Pd (Fm-3m) / r²SCAN (remark: doubtful) / density of states within about 0.4 eV of the Fermi level: 1.576 states/eV per atom
MgIn3 (I4/mmm) / GGA-PBE / density of states within about 0.4 eV of the Fermi level: 0.457 states/eV per atom
cubic ordered Sn₀.₃₇₅Si₀.₁₂₅Ge₀.₅ (P4̄3m) / PBE+SOC / density of states within about 0.4 eV of the Fermi level: 0.058 states/eV per atom
δ-WN (P-6m2), neutral W vacancy, 36-atom cell / WC / density of states within about 0.4 eV of the Fermi level: 0.430 states/eV per atom
hexagonal Pd₂Si, Al(Si) center (site 2 of 2), 16.7% Al doping / PBE+D2 / density of states within about 0.4 eV of the Fermi level: 0.295 states/eV per atom
monoclinic Sn₃ZrAsTe₇ (Cm), dopants on nearby sites / GGA-PBE (remark: doubtful: the cells may differ in a second way, such as a distortion that only some of them made, so their differences needn't come from the stated change) / density of states within about 0.4 eV of the Fermi level: 0.252 states/eV per atom
InCu3O2 (R-3m) / revPBE / density of states within about 0.4 eV of the Fermi level: 0.079 states/eV per atom
hexagonal SnNbS₂ (P6₃/mmc), P(S) center, 1 of 16 replaced / GGA-PBEsol (remark: doubtful) / density of states within about 0.4 eV of the Fermi level: 0.363 states/eV per atom
PdPtSi2 (P21/m), Ag substituting for Pt, 25% Ag / AM05 / density of states within about 0.4 eV of the Fermi level: 0.287 states/eV per atom
Zr5Al2C3 (R-3m) / SCAN / density of states within about 0.4 eV of the Fermi level: 0.298 states/eV per atom
tetragonal ordered Sn₀.₅Ge₀.₅ (I4̄m2), As(Ge) center, 25% As-doped, under +1.5% (001) epitaxial strain / GGA-PBE / density of states within about 0.4 eV of the Fermi level: 0.321 states/eV per atom
orthorhombic ordered Hf₀.₇₅Zr₀.₂₅C (Cmmm) / optB88-vdW / density of states within about 0.4 eV of the Fermi level: 0.146 states/eV per atom
hcp Au, Pd(Au) center, 1 of 36 replaced / GGA-PBEsol / density of states within about 0.4 eV of the Fermi level: 0.321 states/eV per atom
TiWAlC (P-3m1), Zn substituting for Al, 12.5% Zn / LDA / density of states within about 0.4 eV of the Fermi level: 0.375 states/eV per atom
rhombohedral Hf₂CH (R3̄m), N(C) center, 1 of 7 replaced / GGA-PBE / density of states within about 0.4 eV of the Fermi level: 0.437 states/eV per atom
trigonal NbTaVC₃ (P3m1), Mo(V) center, 1 of 4 replaced / r²SCAN+rVV10 / density of states within about 0.4 eV of the Fermi level: 0.381 states/eV per atom
hexagonal HfNbTe₄ (P6̄m2), neutral Hf(Nb) center, 24-atom simulation cell / rev-vdW-DF2 / density of states within about 0.4 eV of the Fermi level: 0.603 states/eV per atom
NiCuAl2 (P4/mmm), Pt substituting for Ni, 12.5% Pt / GGA-PBE / density of states within about 0.4 eV of the Fermi level: 0.247 states/eV per atom
WP2 (Cmc21), Ge substituting for P (4-fold site), 1 in 24 / GGA-PBEsol / density of states within about 0.4 eV of the Fermi level: 0.207 states/eV per atom
orthorhombic PtIrO₄ (Cmmm), Cl(O) center (next to 1 Ir and 2 Pt), 1 of 16 replaced / LDA / density of states within about 0.4 eV of the Fermi level: 0.559 states/eV per atom
orthorhombic NiCoSi₄ (Pmmn), neutral Co(Ni) center, 24-atom simulation cell / LDA / density of states within about 0.4 eV of the Fermi level: 0.235 states/eV per atom
rhombohedral SnIn₃Pt₂ (R3m), Ag(In) center (site 1 of 3), 16.7% Ag doping / LDA / density of states within about 0.4 eV of the Fermi level: 0.380 states/eV per atom
cubic AuNb₃ (Fm3̄m) / GGA-PBE / density of states within about 0.4 eV of the Fermi level: 1.031 states/eV per atom / Drude plasma energy (mean over directions): 4.964 eV / resistivity times mean free path, ρλ (mean over directions): 8.346 10⁻¹⁶ Ω m² / energy of mixing from Nb and Au in the Im-3m structure: 44.97 meV/atom
Ge3Si3C2 (Pmm2), B substituting for Ge (site 5 of 6), 16.7% B / PBEsol+D3(BJ) (remark: doubtful: the average over energy may be far from the value at the Fermi level itself, and can even change the other way) / density of states within about 0.4 eV of the Fermi level: 0.160 states/eV per atom